Simulation summary

Task: estimate the HSE06 ΔSCF on r2SCAN+rVV10 geometries result for a C atom (in C12H33HfN4; bonded to 3 H and C; C-C 1.52 Å) of reacted Hf(NEtMe)4 (turned into C12H33HfN4 (with H from the slab, on O)) on amorphous SiO2 with 4.1 OH per nm² (coverage 0.69 per nm²) (remark: its lab check passed, but had no case like this; one small patch, and a learned potential made the glass; the surface is metastable, as it has a lower form; other products may be lower).
Answer: C 1s binding energy (referenced to the vacuum level of the adsorbate-free surface, calibrated to one measured line) 290.16 eV

Task: estimate the r2SCAN ΔSCF on r2SCAN+rVV10 geometries result for a C atom (in C11H13Hf; bonded to H, 2 C and Hf; one of 10 alike) of the adsorbed product of the step O-H* + HfCp2Me2 → O-Hf(C5H5)2Me* + CH4 on hydroxylated m-HfO2(-111) with terminal and bridging OH coverages of 2.3 and 2.3 nm⁻² (surface coverage 0.76 nm⁻²) (remark: its lab check passed, but had no case like this; the product may have lower forms).
Answer: C 1s binding energy (referenced to the vacuum level of the adsorbate-free surface, calibrated to one measured line) 289.64 eV